Calculated properties

a 5-atom Mg cluster on Rh(111), lowest heaped or upright form | PBEsol | shortest Mg-Mg distance within the cluster: 2.99 Å | shortest distance to a surface Rh atom: 2.54 Å | net Bader charge on the cluster: 3.94 e | net Hirshfeld spin moment on the cluster: 0.0 μB | adhesion energy against the free cluster frozen in this shape (positive if bound): 10.28 eV
Mg_2/TiO$_{2}$(110) (rutile, clean surface), energetically best arrangement flat on the substrate | r²SCAN+rVV10 (remark: depends on the slab's thickness) | shortest Mg-Mg distance within the cluster: 3.54 Å | shortest distance to a surface O atom: 2.06 Å | net Bader charge on the cluster: 2.22 e | net Hirshfeld spin moment on the cluster: 0.0 μB | adhesion energy against the free cluster frozen in this shape (positive if bound): 4.95 eV
a 5-atom Mg cluster on bare RuO2(110), lowest heaped or upright form | PBEsol (remark: the program warned about an electronic state; the slab's magnetism may be an artefact) | shortest Mg-Mg distance within the cluster: 2.98 Å | shortest distance to a surface O atom: 2.00 Å | net Bader charge on the cluster: 4.83 e | net Hirshfeld spin moment on the cluster: 0.7 μB | adhesion energy against the free cluster frozen in this shape (positive if bound): 11.57 eV